DFT results

Mo2VReTe8 (Imm2), neutral Mo interstitial, 24-atom cell, from the pure elements by r2SCAN+rVV10 (remark: doubtful) → defect formation enthalpy ΔHf 1.59 eV
AuCsC2(110) slab (No. 123), 6.7 Å thick layer by GGA-PBEsol → electron affinity χ 2.62 eV
Ta2WMo (F-43m) by MS1 → DOS within ~0.4 eV of EF 0.696 states/eV per atom
Co3Fe(100) slab (No. 139), 8.7 Å thick layer by PET-OMat-S (machine-learned potential) → γ_surf 2.60 J m-2
AlGa2Sb3 (No. 186) by r²SCAN → unit-cell parameter a 4.332 Å, cell length c 21.44 Å
Ti3InS6 (R-3) by MACE-MPA-0 (machine-learned potential) → elastic stiffness c44 8.68 GPa, Hill-averaged Poisson ratio 0.141, polycrystalline longitudinal sound velocity 3.792 km s⁻¹, transverse acoustic velocity vT in polycrystalline form 2.450 km s⁻¹, θD from elastic constants 281.3 K
WHfO4 (No. 65) by rev-vdW-DF2 → DOS within ~0.2 eV of EF 0.755 states/eV per atom
PdLa3(100) slab (No. 62), 3.6 Å thick layer by HSE (remark: doubtful: it includes the strain energy of another functional's geometry) → γ_surf 0.98 J m-2
AgIrSc2 (No. 123), Co_Ir defect, site fraction 1/8 by HSE → substitution energy 2.43 eV
cubic perovskite BaNbO3 (Pm-3m), Cs substituting for Ba, 1 in 8 by optPBE-vdW (remark: doubtful: it includes the strain energy of another functional's geometry) → substitution energy 1.94 eV
W3Ti(110) slab (No. 225), 8.9 Å thick layer by mBEEF → DOS within ~0.2 eV of EF 0.908 states/eV per atom
CdNaSb (No. 129), Al_Cd defect, site fraction 1/8 by HSE (remark: doubtful: it includes the strain energy of another functional's geometry) → substitution energy 0.65 eV
HfTa3Nb2N6 (P3m1), neutral N interstitial, 48-atom cell by HSE → DOS within ~0.4 eV of EF 0.160 states/eV per atom
tetragonal rutile VO2(110) slab, 9.6 Å thick layer by HSE (remark: doubtful: it includes the strain energy of another functional's geometry) → γ_surf 0.30 J m-2
Nb2Ti2CN3 (No. 123) by r²SCAN → unit-cell parameter a 3.079 Å, cell length c 8.696 Å
TiZrTe4 (No. 10) by TM → DOS within ~0.4 eV of EF 0.433 states/eV per atom
HfTaNb (P3m1), (11-20) surface, 4.7 Å film by r2SCAN+SOC → E_vac − EF 4.40 eV
CdGeBr4 (No. 12) by DFT-LDA (remark: doubtful: it includes the strain energy of another functional's geometry) → formation energy -0.98 eV atom⁻¹
TiHf4CN4 (No. 87), neutral C_i defect, 30-site supercell by HSE → DOS within ~0.4 eV of EF 0.276 states/eV per atom
PtSn3S5Se3 (No. 6) by HSE06+D3(BJ) → calculated maximum bandgap in the neighbourhood of the Fermi energy 1.284 eV, calculated E_LUMO − E_HOMO 1.284 eV
InBi3Sb2Te9 (No. 8) by HSEsol+SOC → calculated lowest direct band-gap energy E_dir 0.337 eV
K2RbOCl (No. 127) by r2SCAN-L → volume per atom 27.5 Å^3/atom
AlGaNP (No. 115) by DFT-LDA → DOS within ~0.4 eV of EF 0.102 states/eV per atom
PbCs2Cl6(10-10) slab (No. 164), 12.6 Å thick layer by N12 → ionization potential 6.36 eV